HfZrTi2O8 in Pm by PET-MAD-S 1.6+D3(BJ) (machine-learned potential) (remark: doubtful: the cell and its end members may not have kept one structure) → mixing energy relative to ZrTiO4 and HfTiO4 in the Pmn21 structure 0.462 meV per atom